When SiI4 on mono-Cl-terminated Si(100)-(2×1), both dimer atoms carrying one Cl each (undissociated, 0.85 molecules/nm²) is calculated with r²SCAN+rVV10 (remark: not checked against measurements), the adsorbate binding energy Eb (more negative = stronger binding) is -0.42 eV. When the oxidation of the Si–Ge bond in the SiGe cluster model SiH(OH)2-GeH3 by HO2⁻ in water (3 additional explicit water molecules, 1 M etchant, stepwise oxidation) is calculated with PBE0-D3(BJ)/SMD//B3LYP-D4 (remark: this method missed its lab check; the change with temperature is unreliable; ωB97M-V's barriers for Ge and SiGe are far above those from measured etch rates), the log10 of the per-bond transition state theory rate in s⁻¹ at 80 °C in 1 M etchant is 7.0. We ran r²SCAN+rVV10 on polar o-HfO2 with 3.12% of the cations replaced by Ca and 1.56% of the O sites left vacant as compensation (zero external stress, single Hf31CaO63 SQS cell, concerted ferroelectric switching by O migration across the cation layers via Pbcm) and found that its transition-state volume per cation is 32.52 Å3 and its calculated band-gap energy (at the transition state) is 3.8 eV. When a H–Si defect pair (H_i–Si_Y) in cubic yttrium(III) oxide (charge-state-specific ground-state geometry) is calculated with HSE06 (remark: its two charges lie on unlike sites or axes; not checked against measurements), the CTL (+2/0) referenced to the valence band edge, cell volume changed hydrostatically by -1.5% is 3.672 eV, the CTL (+2/0) referenced to the valence band edge, cell volume changed hydrostatically by +1.5% is 3.534 eV, the charge transition level ε(+2/0) relative to the VBM at -2% biaxial strain in the (001) plane, most favorable defect orientation is 3.700 eV, the charge transition level ε(+2/0) relative to the VBM at +2% biaxial strain in the (001) plane, most favorable defect orientation is 3.500 eV, the (+2/0) charge transition level above the VBM at -1% strain under uniaxial stress along [110], most favorable defect orientation is 3.618 eV and the (+2/0) charge transition level above the VBM at +1% strain under uniaxial stress along [110], most favorable defect orientation is 3.576 eV.